Simulation summary

1. V₄ZnPbC₂ (space group P6̄m2, No. 187), at the lattice parameters of Ti₄ZnPbC₂: DFT-PBEsol DOS within ~0.2 eV of EF 0.837 states/eV per atom
2. ScZnTlC₂ (space group P4̄m2, No. 115): DFT (r2SCAN) (remark: doubtful) DOS within ~0.2 eV of EF 0.171 states/eV per atom